formula  system  theory  remark  result
the gas-phase oxygen transfer Ir(acac)(cod) + N2O → IrO(acac)(cod) + N2  acac: acetylacetonate, cod: 1,5-cyclooctadiene  PW6B95-D3(BJ)//ωB97X-D3(BJ)  the same calculation in ωB97M-V missed its lab check on activation energies; spin-contaminated; strong spin-orbit coupling is left out; a far lower saddle may exist  activation enthalpy at 298 K relative to the separated reactants on the singlet surface 155.4 kJ mol⁻¹
homogeneous gas-phase protolytic reaction between Ga(CH3)2I and HI producing Ga(CH3)I2 and CH4  -  CCSD(T)//ωB97X-D3(BJ)  the same calculation in ωB97M-V missed its lab check on activation energies; its basis overbinds saddles with such heavy atoms, so the barrier is probably too low  activation enthalpy at 298 K relative to the separated reactants on the singlet surface 35.4 kJ mol⁻¹
gas-phase silylation reaction MoOF4 + SiH2Cl2 → MoO(SiHCl2)F3 + HF  -  r2SCAN-D4//ωB97X-D3(BJ) (ωB97X-V for some structures)  not checked against measurements  activation enthalpy at 298 K relative to the separated reactants on the singlet surface 180.7 kJ mol⁻¹
gas-phase ligand-exchange reaction RuOF4 + Zn(C2H5)2 → RuO(C2H5)F3 + Zn(C2H5)F  -  ωB97M-V//ωB97X-D3(BJ) (ωB97X-V for some structures)  not checked against measurements; a lower saddle may exist  activation enthalpy at 298 K relative to the separated reactants on the singlet surface -15.2 kJ mol⁻¹
gas-phase protolysis MoCp2Cl2 + HCl → MoCpCl3 + CpH  -  r2SCAN-D4//ωB97X-D3(BJ)  the same calculation in ωB97M-V missed its lab check on activation energies; part of the path wasn't followed, so the barrier may be higher  activation enthalpy at 298 K relative to the separated reactants on the triplet surface 86.0 kJ mol⁻¹
gas-phase insertion reaction of GeH2 with RhH(CO)4 giving Rh(GeH3)(CO)4  -  CCSD(T)//ωB97X-D3(BJ)  the same calculation in ωB97M-V missed its lab check on activation energies; a lower saddle may exist; its basis overbinds saddles with such heavy atoms, so the barrier is probably too low  activation enthalpy at 298 K relative to the separated reactants on the singlet surface -50.6 kJ mol⁻¹
gas-phase abstraction Rh(EtCp)(chd) + CH3 → Rh(cyclo[CH2CHCHCHCHCH])(EtCp) + CH4  chd: 1,3-cyclohexadiene  PBE0-D3(BJ)//ωB97X-D3(BJ)  the same calculation in ωB97M-V missed its lab check on activation energies  Δ‡H at 298 K (doublet PES, referenced to separated reactants) 14.2 kJ mol⁻¹
the gas-phase protolysis Sn(CH3)4 + HCOOH → Sn(HCOO)(CH3)3 + CH4  -  PW6B95-D3(BJ)//ωB97X-D3(BJ)  the same calculation in ωB97M-V missed its lab check on activation energies  activation enthalpy at 298 K relative to the separated reactants on the singlet surface 97.4 kJ mol⁻¹